First-principles data

| compound | space group | method | r2SCAN-calculated gap including spin-orbit effects [eV] |
|---|---|---|---|
| KLi3B4O8 | R-3 | r2SCAN + SOC | 5.92 |